DFT results

Compound	Symmetry	Theory	Result
K3Na2InO4	P21/c	r²SCAN	frequency of the softest optical mode at the Brillouin-zone center -17 cm-1; highest Γ-point phonon frequency without LO–TO splitting 572 cm-1
Br3ClZn	C2/c	r2SCAN+rVV10	frequency of the softest optical mode at the Brillouin-zone center 21 cm-1; highest zone-centre vibrational frequency including the LO shift 307 cm-1
BeF4Na2	Pnma	r2SCAN+rVV10	frequency of the softest optical mode at the Brillouin-zone center -67 cm-1; highest zone-centre vibrational frequency including the LO shift 939 cm-1
I2Pb3S2	R-3m	r2SCAN+rVV10	frequency of the softest optical mode at the Brillouin-zone center 30 cm-1; highest zone-centre vibrational frequency including the LO shift 230 cm-1; mean infrared-active phonon frequency 45 cm-1